First-principles data

monoclinic ZnSn2Cl6 (C2/c, monoclinic) was studied in r2SCAN with the gap of HSE06, with independent particles, where its k_film(193 nm) equals 1.34 and its index of refraction of the film at 193 nm equals 1.88.

Within B3LYP, Bi2BeO4 (Fddd) is found to have a calculated bandgap energy of 3.07 eV.